Task: estimate the harmonic transition-state theory on optB88-vdW//rev-vdW-DF2 result for the reaction Ru(acac)2* → Ru(acac)* + acac* on Al-terminated RuAl(100) precovered with 7.4 Al per nm² (1.61 nm² cell, acac: acetylacetonate) (remark: the same calculation in rev-vdW-DF2 missed its lab check on clean surfaces' barriers; the surface itself rearranges).
Answer: base-10 logarithm of the per-site reverse rate constant in s⁻¹ at 300 °C and unit coverages 1.7

Q: What does HISS give for H_i defect in amorphous In-Sn-Zn oxide, cation ratio In:Sn:Zn = 4:1:1 (mean over sites) (remark: a learned potential made the glass; not checked against measurements; only 5 of 18 sites gave a value; in r2SCAN it would probably ionise first at some sites; a larger cell would probably lower r2SCAN's barrier at most sites)?
A: The lowest elementary-step barrier for H leaving a metal to become a hydroxyl, charge -1 is 1.06 eV.

Task: estimate the collision-limit rate theory on CCSD(T)//ωB97X-D3(BJ) result for the gas-phase ligand exchange via proton transfer InCl$_{3}$ + HN(CH$_{3}$)$_{2}$ → In(N(CH$_{3}$)$_{2}$)Cl$_{2}$ + HCl (remark: the same calculation in ωB97M-V missed its lab check on rates; no saddle was found, and the real rate may be far lower; the pair may be trapped as a complex).
Answer: upper bound on log10 k$_{HPL}$ at 100 °C (k in cm³/molecule/s) -20.9, upper bound on log10 k$_{HPL}$ at 200 °C (k in cm³/molecule/s) -18.7, upper bound on log10 k$_{HPL}$ at 300 °C (k in cm³/molecule/s) -17.2 and upper bound on log10 k$_{HPL}$ at 400 °C (k in cm³/molecule/s) -16.1

Q: What does HSE06 ΔSCF on r2SCAN+rVV10 geometries give for an O atom (in C3H6O2; bonded to C, and to Si of the surface) of reacted EtCOOH (turned into C4H9O2 (with CH3 from the slab, on Si)) on amorphous SiO$_{2}$ terminated with 2.1 OSiMe3 and 2.1 OH per nm² (coverage 0.69 per nm²) (remark: its lab check passed, but had no case like this; one small patch, and a learned potential made the glass; the surface is metastable, as it has a lower form; other products may be lower)?
A: The binding energy E$_{b}$ of the oxygen 1s level with respect to the vacuum level of the surface without adsorbates (calibrated to one measured line) is 536.53 eV and the binding energy offset of the oxygen 1s photoemission peak from the substrate's own peak is -1.01 eV.

Q: What does HSE06 ΔSCF on r2SCAN geometries give for a hydroxyl's O at an O vacancy holding two H (charge +2) in a-In-Ga-O (cation ratio In:Ga = 2:1) (remark: a learned potential made the glass; without the cell's charged background, about 0.2 eV higher per unit of positive charge; some sites include a lasting rearrangement of the glass)?
A: The mean shift in O 1s core-electron binding energy (ΔCEBE) across 8 sites, measured from the oxygen average in the defect-free film is 1.56 eV, the shift in O 1s core-electron binding energy (ΔCEBE) from the O average of the film without defects, minimum of 8 sites is 1.07 eV and the ΔBE(O 1s) relative to the O mean in the defect-free film (max of 8 sites) is 2.29 eV.

Q: What does ωB97M-V/C-PCM//B3LYP-D4 give for the aqueous oxidation of the Ge-Ge bond of GeH3-GeH3 (a cluster model of germanium) by H2SO5 (3 further explicit waters, etchant at 1 mol/L, its parts already together, one-step oxidation) (remark: this method missed its lab check; the change with temperature is unreliable; B3LYP-D4 and ωB97M-V disagree, so the saddle may be misplaced; probably too high, as this functional overestimates saddles with a long O-O bond; ωB97M-V's barriers for Ge and SiGe are far above those from measured etch rates)?
A: The per-bond log10 TST rate (rate in s⁻¹) for 1 M preassociated etchant at T = 80 °C is -13.2 and the per-bond log10 TST rate (rate in s⁻¹) for 1 M preassociated etchant at T = 130 °C is -10.9.

Task: estimate the rev-vdW-DF2//r2SCAN+rVV10 result for the etch step (*Si)3SiH + Br(g) → (*Si)3Si• + HBr(g) (Br• taking H) on Si(111), with one H on each top Si atom (1.15 nm² cell) (remark: not checked against measurements; the product is barely a minimum; without the halogen atom's spin-orbit coupling).
Answer: final-state energy relative to the separated reactants (products still adsorbed) -0.87 eV

Q: What does r2SCAN on HSE06 geometries give for the Zn$_\text{La}$ defect in hexagonal lanthanum sesquioxide in P$\bar{3}$m1 (charge +2, spin 3/2, about C3v symmetry) (remark: a lower, rearranged state exists; the ground state is unsure)?
A: The total spin-up minus spin-down population of the La atoms is -0.04 electrons, the total spin-up minus spin-down population of the O atoms is 3.05 electrons and the total spin-up minus spin-down population of the Zn atoms is -0.01 electrons.

Q: What does HSE06 give for the (Si$_\text{As}$–Si$_\text{As}$) defect complex in GaAs (gallium monoarsenide) (charge -1, spin 1/2, about C2v symmetry, nucleus: Ga with 1 Si at 2.41 Å and 3 As at 2.46 to 2.49 Å, 2.41 Å from the atom with the most spin, mean of 2 alike) (remark: probably depends on the cell's size; the isotropic part lacks core polarization)?
A: The ⁶⁹Ga A-tensor eigenvalue of least magnitude is 36.5 MHz, the ⁶⁹Ga A-tensor eigenvalue of intermediate magnitude is 38.7 MHz and the principal value of A(⁶⁹Ga) with the greatest magnitude is 85.0 MHz.

Task: estimate the r2SCAN+rVV10 result for a Mo atom (in Cl4Mo; bonded to 4 Cl, and to 3 Ti of the surface) of the adsorbed product of the step MoCl5 → MoCl4* + Cl* on clean Ti(0001) surface (coverage 0.84 per nm²) (remark: the product may have lower forms).
Answer: shortest Mo–Cl bond length 2.49 Å, largest bonded Mo–Cl distance 2.58 Å, shortest Mo–Ti_surf bond distance 2.39 Å, longest Mo–Ti(surf) bond length 2.67 Å and height above the topmost non-hydrogen atom of the adsorbate-free surface 1.8 Å

Q: What does HSE06 give for the Pt$_\text{i}$ defect in GaN (gallium mononitride) (charge +1, spin 1/2, about C1 symmetry, nucleus: Ga with 4 N at 1.89 to 2.10 Å and 1 Pt at 2.45 Å, 2.45 Å from the atom with the most spin) (remark: the sign means little, as η is near 1)?
A: The ⁶⁹Ga quadrupole coupling constant is 34.7 MHz and the η is 0.93.

Task: estimate the rev-vdW-DF2 result for the band of the antisymmetric Si-C stretch of CH3 bonded to Si (mixed with the rock of CH3 bonded to Si; skeletal bend at Si bonded to two C and two O; one mode per cell) at the reacting site after the step O-H* + O-SiMe2(NMe2)* → (O)2SiMe2* + HNMe2 (earlier: SiMe2(NMe2)2 binds at O-H and loses NMe2 as HNMe2) on amorphous InGaZnO4 with 6.9 OH per nm² (1.2 nm² cell) (remark: one small patch, and a learned potential made the glass; the product may have lower forms).
Answer: mean bond distance of the stretching bonds 1.877 Å

Task: estimate the r2SCAN result for the N$_\text{S}$ defect in 2H-moly disulfide in P6$_{3}$/mmc (2H polytype, at the measured lattice, charge -1, C3v symmetry, local vibrational mode: the highest of 3).
Answer: harmonic ¹⁴N → ¹⁵N isotope shift for the defect N atom -17.1 cm⁻¹

Q: What does r2SCAN give for orthorhombic Cu$_{3}$Sn in Pmmn (D0a structure, axes b < c < a, in tension along [100], other stresses relaxed)?
A: The minimum acoustic wave modulus ρv_min² (8.8% strain in tension) is 14.4 GPa.

Q: What does HSE06 give for the (S$_\text{O}$–S$_\text{O}$) defect complex in monoclinic hafnium(IV) oxide in P2$_{1}$/c (charge +1, spin 1/2, on the O site with 3 Hf at a mean 2.08 Å and the O site with 3 Hf at a mean 2.08 Å, about C1 symmetry, nucleus: O with 4 Hf at 2.08 to 2.27 Å, 6.97 Å from the atom with the most spin) (remark: this charge is never the stable one)?
A: The site-projected net spin of p character (PAW sphere) is 0.007 electrons.

Task: estimate the ωB97M-V//r2SCAN+rVV10 result for the etch step *Zn + *SH + HBr(g) → *Zn-Br + H2S(g) (HBr turning SH into H2S; once the site has reacted with 1 HBr) on clean zb ZnS(110) slab (1.22 nm² cell) (remark: not checked against measurements).
Answer: reactant adsorption energy before reaction (negative means binding) -0.45 eV, energy change of reaction, separated reactants to products after desorption -0.30 eV, E(adsorbed products) − E(separated reactants) -1.26 eV and product desorption energy 0.96 eV

Task: estimate the HSE06 on r2SCAN geometries result for an O atom (bonded to 4 Zn; 3.27 Å from the defect) at an O vacancy (charge +2; the missing O was bonded to 2 In and 2 Zn; nearest metals Zn at 2.1 Å, Zn at 2.5 Å, In at 2.5 Å, Zn at 2.9 Å and In at 2.9 Å) in a-In-Zn-O (cation ratio In:Zn = 1:3) (remark: such values missed their lab check; a learned potential made the glass; includes a lasting rearrangement of the glass).
Answer: NQCC C_Q for ¹⁷O 2.66 MHz

Q: What does B3LYP-D4/C-PCM give for the fourth transition state in the aqueous cleavage of the Ge-N bond of GeF3-NHGe(OH)3 (a cluster model of the oxidised surface of a nitride of Ge) by H2O2 (keeping its O-O bond) (3 further explicit waters, etchant at 1 mol/L, associative path; at this point: Ge-O forms and H transfer)?
A: The Ge–N distance to the leaving group is 1.958 Å, the imaginary frequency magnitude is 39 cm⁻¹, the incipient Ge–O bond length is 2.930 Å and the attack angle relative to the bond to the leaving group is 64 deg.

Task: estimate the r2SCAN on PBEsol geometries result for randomly placed Ga atoms on Cu sites in Cu in Fm-3m (12.0 per 100 lattice sites).
Answer: N(E$_{F}$) 0.28 states/(eV atom)

Q: What does r2SCAN give for silver diffusion via vacancies in hexagonal Hf (hafnium metal) in P6$_{3}$/mmc (on Hf's site, paired with a vacancy of Hf)?
A: The magnetic moment of the silver atom in the minimum-energy configuration is 0.01 μB, the ground-state relaxation volume is -13.7 Å3 and the closest Ag-Hf contact in the lowest-energy structure is 3.06 Å.

Task: estimate the LC-ωPBE-D3(BJ)/SMD//B3LYP-D4 result for Si–N bond cleavage in Si(CH$_{3}$)(NH$_{2}$)$_{2}$-NHSiH$_{3}$ (SiCN cluster model) by HF$_{2}$⁻ and NH$_{4}$⁺ in aqueous solution (3 further explicit waters, etchant at 1 mol/L, its parts already together, associative path) (remark: this method missed its lab check).
Answer: Gibbs free energy of the third intermediate (adduct) relative to the separated reactants at 25 °C -31.7 kJ/mol, ΔG‡ of TS4 (H transfer) measured from the separated reactants at 25 °C -12.0 kJ/mol, free energy ΔG of the fourth reaction intermediate referenced to infinitely separated reactants (adduct, 25 °C) -12.0 kJ/mol, relative Gibbs energy of TS5 (H transfer, 25 °C, separated reactants = 0) 3.1 kJ/mol, free energy of intermediate 5 (adduct) at 25 °C with respect to the separated reactants 0.8 kJ/mol and Gibbs free energy of TS6 (Si-N bond cleavage) relative to the separated reactants at 25 °C 6.3 kJ/mol

Task: estimate the HSE06 result for the (H$_\text{i}$–V$_\text{Al}$) defect complex in θ-aluminum(III) oxide in C2/m (charge +1, spin 3/2, on the Al site with 4 O at a mean 1.77 Å, about Cs symmetry, nucleus: Al with 4 O at 1.75 to 1.80 Å, 3.38 Å from the atom with the most spin, mean of 2 alike).
Answer: ²⁷Al nuclear quadrupole coupling constant (NQCC) -8.57 MHz, η 0.40, N↑ − N↓ in the atom's Voronoi cell -0.003 electrons, spin-up minus spin-down s occupation in the atom's PAW sphere -0.002 electrons, site-projected net spin of p character (PAW sphere) -0.003 electrons and d-orbital spin population in the atom's PAW sphere 0.001 electrons

Q: What does r2SCAN give for an O atom (bonded to 2 Ga and 1 Zn; 3.45 Å from the defect) at interstitial H (charge +1; as a hydroxyl; nearest metals Ga at 2.5 Å, Ga at 2.6 Å, Ga at 3.1 Å, Ga at 3.4 Å and Ga at 3.5 Å) in a-Ga-Zn-O (cation ratio Ga:Zn = 5:1) (remark: such values missed their lab check; a learned potential made the glass)?
A: The NQCC C_Q for ¹⁷O is 6.04 MHz and the quadrupole asymmetry parameter η is 0.66.

Task: estimate the HISS result for the Ni$_\text{Ti}$ defect in anatase titanium(IV) oxide (net spin 0 μB at charge 0 and 1 μB at charge -1) (remark: the same atoms are lower as another defect; the host also self-traps holes; such barriers missed their lab check, and real ones can be far lower).
Answer: classical activation energy for hole capture at charge -1, from the CC diagram 0.02 eV and nonradiative hole capture barrier in the Marcus approximation, charge state -1 before capture 0.01 eV